Calculated properties

Calculations on CaZnGe (space group #194) with PBEsol yield a c-axis resistivity–mean free path product of 107.1 10⁻¹⁶ Ω m².
Calculations on LaPtSb (space group #109) with r2SCAN yield a c-axis resistivity–mean free path product of 64.41 10⁻¹⁶ Ω m².
With r2SCAN, we obtain for SrPt2GaAl (space group I-4m2) a c-axis resistivity–mean free path product of 22.70 10⁻¹⁶ Ω m².
Calculations on Sc3Ru2Si (space group #123) (on the lattice of Sc3Ru2Ga) with PBEsol yield a c-axis resistivity–mean free path product of 27.23 10⁻¹⁶ Ω m².
Calculations on LaAuSi (space group #119) with PBEsol (remark: doubtful) yield a c-axis resistivity–mean free path product of 33.91 10⁻¹⁶ Ω m².
Calculations on SrMg3La2 (space group #123) with r2SCAN yield a c-axis resistivity–mean free path product of 29.47 10⁻¹⁶ Ω m².
With PBEsol, we obtain for TaIrRhIn (space group #119) (on the lattice of ZrIrRhIn) a c-axis resistivity–mean free path product of 11.95 10⁻¹⁶ Ω m².
Calculations on Rh2CuAl3 (space group #164) with r2SCAN yield a c-axis resistivity–mean free path product of 8.754 10⁻¹⁶ Ω m².
Calculations on CaCd2GeSi (space group #107) (on the lattice of CaAg2GeSi) with r2SCAN yield a c-axis resistivity–mean free path product of 14.29 10⁻¹⁶ Ω m².
Calculations on Ti2In (space group #194) with r2SCAN yield a c-axis resistivity–mean free path product of 6.894 10⁻¹⁶ Ω m².
With r2SCAN, we obtain for AlB2-type ZrB2 (space group #191) a c-axis resistivity–mean free path product of 23.97 10⁻¹⁶ Ω m².
With r2SCAN, we obtain for MgSc4Zr (space group #123) a c-axis resistivity–mean free path product of 26.30 10⁻¹⁶ Ω m².
Calculations on TiNiGe (space group #129) with r2SCAN yield a c-axis resistivity–mean free path product of 26.89 10⁻¹⁶ Ω m².
Calculations on AuCu2In (space group #119) with PBEsol yield a c-axis resistivity–mean free path product of 9.225 10⁻¹⁶ Ω m².